r2SCAN+rVV10 run on α-cristobalite SiO2(101) with 4.9 single silanols per nm², etch step (*O)ZrF3 + HF(g) → *OH + ZrF4(g) (HF breaking the last Zr-O back bond; once the site has reacted with 2 HF; Zr in place of the reacting Si atom; the site also has a dative bond to *OH), 1.63 nm² cell (remark: not checked against measurements) finished: initial-state adsorption energy E_ad (negative for binding) = -0.61 eV, energy of reaction for infinitely separated reactants and products = 0.90 eV, reaction energy from separated reactants to separated products at the most favorable site found = 0.79 eV, reaction energy before product desorption (relative to isolated reactants) = -0.82 eV, desorption energy of the gas-phase product = 1.72 eV
r2SCAN+rVV10 run on the (100) surface of body-centred tetragonal (P42/mnm) AlN, with water at a chemical potential of -1.5 eV from a free molecule's energy at 0 K, lowest termination found (remark: this method missed its lab check) finished: surface energy = 0.34 J/m2
HSE run on carbon (Fd3̄m, cubic), native carbon interstitial complexed with a substitutional magnesium atom, lowest formation energy configuration for each q finished: change in defect formation energy at -1.5% volumetric strain under hydrostatic deformation, charge state -1, Fermi level at the VBM = 855 meV, change in defect formation energy at +1.5% volumetric strain under hydrostatic deformation, charge state -1, Fermi level at the VBM = -839 meV, E_f(ε) − E_f(0) for charge state q = -1 with E_F at the VBM, biaxial strain ε = -2% in the (001) plane, most favorable orientation = 1027 meV, E_f(ε) − E_f(0) for charge state q = -1 with E_F at the VBM, biaxial strain ε = +2% in the (001) plane, most favorable orientation = -2626 meV, strain-induced shift in formation energy for the lowest-energy defect orientation, uniaxial stress along [110], -1% strain, q = -1, E_F = E_VBM = 177 meV, strain-induced shift in formation energy for the lowest-energy defect orientation, uniaxial stress along [110], +1% strain, q = -1, E_F = E_VBM = -713 meV
all-electron r2SCAN ΔSCF on r2SCAN+rVV10 geometries run on gaseous tetrachlorooxotungsten (WOCl4), Cl atom (bonded to W; one of 4 alike), free gas-phase molecule (remark: its lab check passed, but lacked some of these elements) finished: Cl 2p3/2 core-level shift (CLS) from the line of Cl bound to H in gas-phase HCl = -1.35 eV
LAK on r2SCAN geometries run on amorphous In-Ga-Zn oxide (In:Ga:Zn = 5:1:6), O atom (bonded to 1 In, 1 Ga and 1 Zn; 2.08 Å from the defect) at interstitial H (charge -1; as a hydroxyl; nearest metals In at 2.7 Å, Zn at 2.7 Å, Ga at 2.8 Å, Zn at 2.8 Å and Zn at 3.3 Å) (remark: such values missed their lab check; a learned potential made the glass; it may ionize in a larger cell; metals trap two of the electrons, and in HSE06 such forms are almost never as stable as charge +1) finished: ¹⁷O quadrupolar coupling constant C_Q = 3.96 MHz
HSE06-D3//r2SCAN+rVV10 run on AlEt3 adsorbed on bare β-Si3N4(0001), coverage 0.67 per nm², reacted: split into Al (on N) and 3 × C2H5 (on Si), 3 Al-C bonds opened (remark: not checked against measurements; counts from the monomer, though the vapour can be largely dimers; the surface is metastable, as it has a lower form; other products may be lower) finished: reaction energy for chemisorption from the gas, with reaction at the surface (negative = exothermic) = -8.80 eV
PBEsol ΔSCF on r2SCAN+rVV10 geometries run on bare m-HfO₂(1̄11) surface, Cl atom (in Cl3Si; bonded to Si; one of 2 alike) of the adsorbed product of the step SiCl4 → SiCl3* + Cl*, adsorption density 0.76 nm⁻² (remark: not checked against measurements; the product may have lower forms) finished: Cl 2p3/2 core-level shift (CLS) from the line of Cl bound to Si in gas-phase SiCl₄ = -1.11 eV
r²SCAN run on monoclinic gallium sesquioxide, sodium dopant on a gallium site, Ga_oct site, q = 0 (remark: rough, as an atom is too loosely held to be harmonic) finished: smallest eigenvalue of the on-site force-constant matrix of Na = 5.4 eV/Å², intermediate principal value of the onsite force-constant tensor Φ_ii of the sodium atom = 9.8 eV/Å², on-site spring constant k_max of sodium in the direction of greatest stiffness = 12.8 eV/Å²
PBEsol on r2SCAN geometries run on Ni_i in amorphous Ni₅₀Ta₅₀, starting positions at the largest voids, after relaxation, mean over sites (remark: not checked against measurements; a learned potential made the glass) finished: solution energy referenced to bulk Ni = -0.12 eV
optB88-vdW//rev-vdW-DF2 run on Al/Ru-terminated RuAl(110) with adsorbed CH₃ (remark: the same calculation in rev-vdW-DF2 missed its lab check on binding energies) finished: ΔG_ads (harmonic approximation, 200 °C, 10 Pa) = -0.86 eV, ΔG_ads (harmonic approximation, 300 °C, 10 Pa) = -0.61 eV, ΔG_ads (harmonic approximation, 400 °C, 10 Pa) = -0.37 eV
PBEsol on HSE06 geometries run on baddeleyite (zirconium(IV) oxide), rhodium dopant on a zirconium site, charge +2, spin 3/2, about C1 symmetry, nucleus: Zr with 7 O at 2.03 to 2.29 Å, 3.8 Å from the atom with the most spin (remark: hardly checked against measurements for such a metal; a lower, rearranged state exists; the isotropic part lacks core polarization) finished: axial hyperfine parameter b of ⁹¹Zr (defined by A∥ = a + 2b) = 0.37 MHz
HISS run on near-interface C vacancy at nitrided SiO₂ on the polar faces of 4H-SiC, 3.8 Å into the 4H-SiC from interface 1, the Si face, (0001), of 4H-SiC against nitrided SiO2, at a site bonded to 4 Si (remark: one site in one model; the same calculation in HSE06 missed its lab check) finished: thermodynamic charge-state transition energy (+2/+1) measured from the valence band top of 4H-SiC = 1.80 eV, thermodynamic charge-state transition energy (+1/0) measured from the valence band top of 4H-SiC = 1.95 eV, thermodynamic charge-state transition energy (0/-2) measured from the valence band top of 4H-SiC = 2.98 eV